Simulation summary

BiSbSiO5 [P21] by r2SCAN meta-GGA → ρ 5.27 g/cm³, decomposition energy ΔEd (compound minus competing phases) 72 meV per atom, cohesive energy (E_coh) 4.91 eV atom⁻¹
LuIrAl4GeSi [R3m] by r2SCAN meta-GGA → ρ 6.41 g/cm³, cohesive energy (E_coh) 4.91 eV atom⁻¹, electronic DOS g(EF) 0.26 per eV per atom
Li₂GeSe₃ [Cmc2₁] by r2SCAN meta-GGA → ρ 3.74 g/cm³, decomposition energy ΔEd (compound minus competing phases) 2 meV per atom, cohesive energy (E_coh) 3.34 eV atom⁻¹
TaMo₂C₃ [P6₃/mmc] by r2SCAN meta-GGA → ρ 10.70 g/cm³, decomposition energy ΔEd (compound minus competing phases) 45 meV per atom, cohesive energy (E_coh) 7.30 eV atom⁻¹, electronic DOS g(EF) 0.30 per eV per atom
Ti₁₃C₁₂ [R-3] by r2SCAN meta-GGA → ρ 4.82 g/cm³, decomposition energy ΔEd (compound minus competing phases) 8 meV per atom, cohesive energy (E_coh) 7.07 eV atom⁻¹, electronic DOS g(EF) 0.20 per eV per atom
LiScHf₃Te₄Se₄ [P3m1] by r²SCAN+rVV10 → ρ 6.65 g/cm³, decomposition energy ΔEd (compound minus competing phases) 28 meV per atom, cohesive energy (E_coh) 4.94 eV atom⁻¹
VO₂F·H₂O [P1] by r²SCAN+rVV10 → ρ 2.84 g/cm³, decomposition energy ΔEd (compound minus competing phases) 13 meV per atom, cohesive energy (E_coh) 4.70 eV atom⁻¹
Ga₅Al₃GeO₁₄ [P1] by r2SCAN meta-GGA → ρ 5.64 g/cm³, decomposition energy ΔEd (compound minus competing phases) 34 meV per atom, cohesive energy (E_coh) 5.40 eV atom⁻¹
La₅AlS₄ [I4/m] by DFT (PBEsol) → ρ 5.48 g/cm³, decomposition energy ΔEd (compound minus competing phases) 93 meV per atom, electronic DOS g(EF) 0.44 per eV per atom
Zn27Se26 [Imm2], no spin by r2SCAN meta-GGA → ρ 5.22 g/cm³, cohesive energy (E_coh) 2.78 eV atom⁻¹
kagome-staircase Ni₃V₂O₈ by r²SCAN+U → ρ 4.85 g/cm³, decomposition energy ΔEd (compound minus competing phases) -24 meV per atom; vs measured: density 4.86 g/cm³ (powder, X-ray density, X-ray and neutron diffraction)
AsP [Pnnm] by r²SCAN+rVV10 → ρ 4.00 g/cm³, decomposition energy ΔEd (compound minus competing phases) 50 meV per atom, cohesive energy (E_coh) 3.25 eV atom⁻¹
Li2C6(CO3) [P-3c1] by r²SCAN+rVV10 → ρ 2.21 g/cm³, decomposition energy ΔEd (compound minus competing phases) 174 meV per atom, cohesive energy (E_coh) 6.33 eV atom⁻¹
SrPd2Pt3 [P6/mmm] by r2SCAN meta-GGA → ρ 13.24 g/cm³, decomposition energy ΔEd (compound minus competing phases) -12 meV per atom, cohesive energy (E_coh) 5.07 eV atom⁻¹, electronic DOS g(EF) 0.59 per eV per atom
rock-salt MgS [Fm-3m] by r2SCAN meta-GGA → ρ 2.66 g/cm³, decomposition energy ΔEd (compound minus competing phases) -842 meV per atom, cohesive energy (E_coh) 4.01 eV atom⁻¹; vs measured: density 2.66 g/cm³ (calculated from X-ray cell), cohesive energy 739 kJ/mol (heats of formation)
Sc₂Ta₇O₂ [I4/mmm] by r2SCAN meta-GGA → ρ 13.29 g/cm³, decomposition energy ΔEd (compound minus competing phases) 107 meV per atom, cohesive energy (E_coh) 7.38 eV atom⁻¹, electronic DOS g(EF) 0.86 per eV per atom
MgGa₂O₄ [Pnma] by r2SCAN meta-GGA → ρ 5.70 g/cm³, decomposition energy ΔEd (compound minus competing phases) 128 meV per atom, cohesive energy (E_coh) 4.92 eV atom⁻¹; vs measured: MgGa2O4 (spinel, Fd-3m): density 5.298 g/cm³ (X-ray density)
GaAsO4 [Imma] by r²SCAN+rVV10 → ρ 5.67 g/cm³, decomposition energy ΔEd (compound minus competing phases) 89 meV per atom, cohesive energy (E_coh) 4.53 eV atom⁻¹; vs measured: GaAsO4 (hexagonal, P3121): density 4.2 g/cm³
orthorhombic LaTaO₄ by r2SCAN meta-GGA → ρ 7.77 g/cm³, cohesive energy (E_coh) 7.37 eV atom⁻¹
ZnHfTe [P4/nmm] by DFT (PBEsol) → ρ 9.95 g/cm³, decomposition energy ΔEd (compound minus competing phases) 192 meV per atom, electronic DOS g(EF) 0.87 per eV per atom
NaYP2S6 [P21], no spin by r²SCAN+rVV10 → ρ 2.84 g/cm³, cohesive energy (E_coh) 4.19 eV atom⁻¹
Sc₅Ge₃ [P6₃/mcm] by r2SCAN meta-GGA → ρ 4.57 g/cm³, decomposition energy ΔEd (compound minus competing phases) -107 meV per atom, cohesive energy (E_coh) 4.89 eV atom⁻¹, electronic DOS g(EF) 0.55 per eV per atom
NaNbTe₂ [P6₃/mmc] by r2SCAN meta-GGA → ρ 6.04 g/cm³, decomposition energy ΔEd (compound minus competing phases) 12 meV per atom, cohesive energy (E_coh) 3.78 eV atom⁻¹
Ti₁₂O₂₃(O₂) [Cm] by r2SCAN meta-GGA → ρ 3.76 g/cm³, decomposition energy ΔEd (compound minus competing phases) 38 meV per atom, cohesive energy (E_coh) 6.64 eV atom⁻¹